Simulation summary

## Ba2LuBiO6 [C2/m]
GGA-PBE results
formation enthalpy: -2.41 eV atom⁻¹